crystal	symmetry	method	remark	result
ZnSnCl<sub>6</sub>	R-3	PBEsol	-	static k value 16
GaAlB<sub>2</sub>N<sub>4</sub>	Pm	r2SCAN	doubtful	average electron effective mass 0.77 m0